DFT results

[PBEsol on r2SCAN geometries] TiSi2 (Cmcm), dissolved Co, rich limits set by the pure elements or spontaneous vacancies, ignoring other compounds (remark: not checked against measurements): equilibrium E_a for interstitial diffusion from the ground-state site, Ti-rich = 4.46 eV, equilibrium E_a for interstitial diffusion from the ground-state site, Si-rich = 3.70 eV